crystal & case & method & remark & result \\
\hline
hydroxylated α-cristobalite SiO$_2$(101) (single silanols, 4.9 OH/nm²) & O atom (in C4H12NO3Si; bonded to H and O; accepting an H bond from O, donating an H bond to O) of the adsorbed product of the step O-SiH2(NHtBu)* + O3 → O-SiH(NHtBu)(OOOH)* (earlier: SiH2(NHtBu)2 binds at O-H and loses NHtBu as tBuNH2), θ = 0.61 nm⁻² & r²SCAN ΔSCF on r²SCAN+rVV10 geometries & not checked against measurements; the product may have lower forms; less sure, as electrons probably drifted into a level that the hole pulls down & O 1s binding energy shift relative to O bonded to O in gas-phase O$_3$ -2.29 eV; final-state contribution ΔE$_{final}$ to the O 1s BE shift from O bonded to a neighboring O in gaseous O$_3$ -1.45 eV \\
amorphous Ga-Zn oxide (Ga:Zn = 1:2) & O atom (neighbours Ga at 1.82 Å (which has 4 O), Ga at 1.89 Å (4 O), Ga at 1.91 Å (4 O); 2.5 Å from the defect) at an O vacancy (charge +2; the missing O was bonded to 2 Ga and 2 Zn; nearest metals Zn at 2.1 Å, Ga at 2.2 Å, Ga at 2.5 Å, Zn at 2.6 Å and Zn at 3.1 Å) & LAK ΔSCF on r²SCAN geometries & not checked against measurements; a learned potential made the glass; includes a lasting rearrangement of the glass; without the cell's charged background, about 0.2 eV higher per unit of positive charge & core-electron binding energy shift ΔCEBE of O 1s from the O mean in the defect-free film 1.02 eV \\